{"compound": "tetragonal CrMoV2", "space_group": "P4/mmm, tetragonal", "method": "r²SCAN", "average volume per atom [A^3/atom]": 13.2}
{"compound": "Cu2Al3", "space_group": "C2/m", "method": "r²SCAN", "average volume per atom [A^3/atom]": 13.8}
{"compound": "monoclinic Cu4S5SeSi2", "space_group": "Cm, monoclinic", "method": "GGA-PBEsol", "average volume per atom [A^3/atom]": 17.7}
{"compound": "orthorhombic HgMg2Se2Te", "space_group": "Cmc21, orthorhombic", "method": "LDA", "average volume per atom [A^3/atom]": 28.8}